DFT results

Hg2AuS2F (space group P21) was studied in r²SCAN+D4, where its computed Eg equals 2.30 eV.